Computed values

DFT (PBEsol) gives LuCuGe (space group P63mc) a calculated energy gap of 0.00 eV. HSEsol predicts that NbWAl (space group Imma) has a calculated energy gap of 0.00 eV. HSE06 hybrid DFT predicts that TiSiO4 (space group I41/a) has a calculated energy gap of 4.24 eV. HISS predicts that Ga3AlNSbAs2 (space group Pm) has a calculated energy gap of 0.00 eV.